Computed values

crystal, space group, theory, refractive index in the long-wavelength limit, optical dielectric constant, optical constant n at 589 nm, long-wavelength birefringence, Δn(589 nm), Abbe's number
Co2As2O7, Cm, r2SCAN+U shifted to the HSE06 gap, 1.87, 3.48, 1.90, 0.015, 0.017, 35
BaLa5Cr5TiO18, "P3, #143", r2SCAN+U shifted to the HSE06 gap, 2.21, 4.89, 2.27, 0.031, 0.032, 28